DFT results

compound & symmetry & system & theory & remark & result \\
\hline
CeAg2In & Fm-3m & - & DFT (PBEsol) & doubtful & near-Fermi-level density of states (DOS, window half-width ≈ 0.2 eV) 1.965 states/eV per atom \\
YGa3 & Pm-3m & on the lattice of YAl3 & r2SCAN meta-GGA & - & near-Fermi-level density of states (DOS, window half-width ≈ 0.2 eV) 0.388 states/eV per atom; mean Fermi speed 8.013 10⁵ m/s \\
NTi₂ & Cmcm, No. 63 & - & LDA (VWN) & - & near-Fermi-level density of states (DOS, window half-width ≈ 0.2 eV) 0.521 states/eV per atom \\
Hf2CN & Pnnm & - & HSE06 hybrid DFT & - & near-Fermi-level density of states (DOS, window half-width ≈ 0.2 eV) 0.193 states/eV per atom \\
Al₃GaN₃Sb & Cm, No. 8 & - & TM & doubtful & near-Fermi-level density of states (DOS, window half-width ≈ 0.2 eV) 0.351 states/eV per atom \\
B₄TiY & P6/mmm, No. 191 & - & LDA (VWN) & - & near-Fermi-level density of states (DOS, window half-width ≈ 0.2 eV) 0.268 states/eV per atom \\
RbLiZnF6 & P312 & - & HSE06 hybrid DFT & doubtful: a missing or small moment may come from starting with too little spin, or none & near-Fermi-level density of states (DOS, window half-width ≈ 0.2 eV) 0.855 states/eV per atom \\
Rh2CuGe & P4/mmm & - & DFT (PBEsol) & - & near-Fermi-level density of states (DOS, window half-width ≈ 0.2 eV) 0.670 states/eV per atom; mean Fermi speed 2.760 10⁵ m/s; Voigt–Reuss–Hill shear modulus 71.43 GPa; E_Hill 193.9 GPa; elastic stiffness constant C11 364.6 GPa; elastic stiffness constant C12 121.9 GPa \\
V & Pm-3n, No. 223 & - & BEEF-vdW & - & near-Fermi-level density of states (DOS, window half-width ≈ 0.2 eV) 1.410 states/eV per atom \\
AlCo₇ & Fm-3m, No. 225 & +0.75% uniaxial strain parallel to [001] & r2SCAN meta-GGA & - & near-Fermi-level density of states (DOS, window half-width ≈ 0.2 eV) 0.667 states/eV per atom; spin polarization near the Fermi level -63.38 %; maximum local spin moment 1.916 μ_B; strain energy 0.084 meV/atom; uniaxial stress σ (positive in tension) 0.424 GPa \\
Te₄V & P4/mcc, No. 124 & constrained to the TaTe₄ lattice & DFT (PBEsol) & - & near-Fermi-level density of states (DOS, window half-width ≈ 0.2 eV) 0.418 states/eV per atom \\
As₂BiY₃ & P-3m1, No. 164 & +1.6% (0001) biaxial strain, out-of-plane dimension fixed & HSE06 hybrid DFT & - & near-Fermi-level density of states (DOS, window half-width ≈ 0.2 eV) 0.121 states/eV per atom; strain energy 6.573 meV/atom; mean in-plane stress σ_∥ (positive = tensile) 2.420 GPa \\
Ta4Mo5 & P-3m1 & - & rSCAN & - & near-Fermi-level density of states (DOS, window half-width ≈ 0.2 eV) 0.548 states/eV per atom \\
CuIr₂W & I4/mmm, No. 139 & - & HSEsol & - & near-Fermi-level density of states (DOS, window half-width ≈ 0.2 eV) 0.326 states/eV per atom; mean Fermi speed 7.586 10⁵ m/s \\
Hg₄SSe₃ & Pmmm, No. 47 & - & vdW-DF3-opt2 & doubtful & near-Fermi-level density of states (DOS, window half-width ≈ 0.2 eV) 0.454 states/eV per atom \\
Cu3Au-type Pt₃Zr & - & - & r²SCAN+SOC & - & near-Fermi-level density of states (DOS, window half-width ≈ 0.2 eV) 0.150 states/eV per atom \\
AlCoIrTi & F-43m, No. 216 & - & DFT (PBEsol) & doubtful: the average over energy may be far from the value at the Fermi level itself, and can even change the other way & near-Fermi-level density of states (DOS, window half-width ≈ 0.2 eV) 0.384 states/eV per atom; spin polarization near the Fermi level 72.66 % \\
B₄Ta₃ & Immm, No. 71 & - & DFT-LDA & - & near-Fermi-level density of states (DOS, window half-width ≈ 0.2 eV) 0.269 states/eV per atom \\
Cu₂IrMg₆ & P-3m1, No. 164 & - & LAK & - & near-Fermi-level density of states (DOS, window half-width ≈ 0.2 eV) 0.357 states/eV per atom \\
Cu₂P₂Zr & P-3m1, No. 164 & - & LAK & - & near-Fermi-level density of states (DOS, window half-width ≈ 0.2 eV) 0.114 states/eV per atom \\
F₆PdRu & R-3, No. 148 & - & DFT (PBEsol) & doubtful: two programs disagree under PBEsol & near-Fermi-level density of states (DOS, window half-width ≈ 0.2 eV) 0.759 states/eV per atom \\
WZr₄ & I4/m, No. 87 & constrained to the Ta₄W lattice & DFT (PBEsol) & - & near-Fermi-level density of states (DOS, window half-width ≈ 0.2 eV) 1.114 states/eV per atom \\
TaW₃ & P4/mmm, No. 123 & - & r2SCAN meta-GGA & - & near-Fermi-level density of states (DOS, window half-width ≈ 0.2 eV) 0.336 states/eV per atom; mean Fermi speed 7.948 10⁵ m/s \\
Ag₂CuGeS₄ & I-4, No. 82 & constrained to the Ag₂CuSiS₄ lattice & HSE06 hybrid DFT & - & near-Fermi-level density of states (DOS, window half-width ≈ 0.2 eV) 0.619 states/eV per atom \\
Mg₂Pb₃ & R-3m, No. 166 & - & WC & - & near-Fermi-level density of states (DOS, window half-width ≈ 0.2 eV) 0.504 states/eV per atom \\
Co2HfGa & P4/mmm & +3% biaxial strain in the (001) plane, other dimensions held & WC & - & near-Fermi-level density of states (DOS, window half-width ≈ 0.2 eV) 0.912 states/eV per atom; mean Fermi speed 2.449 10⁵ m/s \\
NbSi2 & Cmcm & +2.4% biaxial strain in the (001) plane, other dimensions held & DFT-LDA & - & near-Fermi-level density of states (DOS, window half-width ≈ 0.2 eV) 0.447 states/eV per atom \\
GeSn & P6₃mc, No. 186 & -0.5% uniaxial strain parallel to [0001] & HSE06 hybrid DFT & - & near-Fermi-level density of states (DOS, window half-width ≈ 0.2 eV) 0.010 states/eV per atom \\
CaRh₃Sc₂ & P4/mmm, No. 123 & - & optB88-vdW & - & near-Fermi-level density of states (DOS, window half-width ≈ 0.2 eV) 0.380 states/eV per atom \\
AsCuGeTe & R3m, No. 160 & - & DFT (PBEsol) & - & near-Fermi-level density of states (DOS, window half-width ≈ 0.2 eV) 0.287 states/eV per atom; mean Fermi speed 4.595 10⁵ m/s; Voigt–Reuss–Hill shear modulus 18.76 GPa; E_Hill 51.31 GPa; elastic stiffness constant C11 86.07 GPa; elastic stiffness constant C12 61.39 GPa \\
SbSc₂Zn & Amm2, No. 38 & - & HISS+SOC & - & near-Fermi-level density of states (DOS, window half-width ≈ 0.2 eV) 0.484 states/eV per atom; mean Fermi speed 4.502 10⁵ m/s \\
GePRu₂Sr & I4mm, No. 107 & - & DFT (PBEsol) & - & near-Fermi-level density of states (DOS, window half-width ≈ 0.2 eV) 0.460 states/eV per atom; Voigt–Reuss–Hill shear modulus 68.65 GPa; E_Hill 166.2 GPa; elastic stiffness constant C11 226.4 GPa; elastic stiffness constant C12 90.12 GPa; elastic stiffness constant C13 53.92 GPa \\